Simulation summary

When AsGaInSb [No. 99] ((001) in-plane biaxial strain of -0.75%) is calculated with DFT-PBEsol, the D(E) averaged from about 0.2 eV below to about 0.2 eV above E_F is 0.356 states/eV per atom, the mean Fermi velocity ⟨v_F⟩ is 8.426 10⁵ m/s, the Drude plasma energy ħω_p averaged over directions is 5.828 eV, the basal-plane Drude plasma energy ħω_p is 6.898 eV, the Drude plasma energy ħω_p along the c axis is 2.597 eV and the bulk resistivity × MFP, directional mean is 14.03 10⁻¹⁶ Ω m².
When intermetallic LaCdZnAl2 [No. 119] is calculated with DFT-r2SCAN, the ρλ along the c-axis is 18.54 10⁻¹⁶ Ω m².
We ran DFT (LDA) on GeInSbSe [P3m1] and found that its arithmetic mean of the Voigt and Reuss shear moduli is 19.72 GPa, its Hill-averaged Young's modulus is 49.79 GPa, its second-order elastic constant C11 is 86.36 GPa, its second-order elastic constant C12 is 26.28 GPa, its second-order elastic constant C13 is 24.79 GPa and its second-order elastic constant C33 is 31.36 GPa.
When intermetallic HfPd [No. 129] is calculated with HISS, the lowest optical-branch frequency at the BZ center (negative for an imaginary mode) is 110.3 1/cm.
When CaMgSeS [Amm2] (-3.6% uniaxial strain along [010]) is calculated with DFT-PBEsol, the lowest optical-branch frequency at the BZ center (negative for an imaginary mode) is -92.94 1/cm.
When intermetallic MgHfPd2 [No. 123] is calculated with DFT-PBEsol, the enthalpy of formation is -0.69 eV per atom.
We ran HISS on intermetallic MoRhCu2 [No. 123] (remark: doubtful: it relaxed to a cell whose proportions differ from the given one's by over 8%; without LO-TO splitting) and found that its maximum zone-center phonon frequency (no LO-TO splitting) is 240 1/cm.
When intermetallic MgLuCu3Ag [No. 160] is calculated with r²SCAN-L, the D(E) averaged from about 0.2 eV below to about 0.2 eV above E_F is 0.490 states/eV per atom.
When intermetallic Zr2Tl [No. 139] is calculated with DFT-HSE06, the lowest optical-branch frequency at the BZ center (negative for an imaginary mode) is 115.4 1/cm.
When Ca4AsP11 [P1] (-1% biaxial strain in the (100) plane) is calculated with DFT-r2SCAN, the calculated band gap is 1.36 eV.
We ran DFT-PBEsol on the lead zirconium hafnium oxide Pb2ZrHfO6 [No. 160] and found that its second-order elastic constant C13 is 85.29 GPa, its second-order elastic constant C33 is 190.0 GPa, its second-order elastic constant C44 is 48.60 GPa, its Hill-averaged Poisson ratio is 0.310, its speed of sound (longitudinal, polycrystalline) is 4.865 km/s and its v_t (polycrystal) is 2.555 km/s.
When ordered AlP0.5As0.5 [No. 115] ((110) in-plane biaxial strain of -1%) is calculated with DFT-r2SCAN, the perpendicular strain ε_⊥ along the (110) normal is 0.952 %.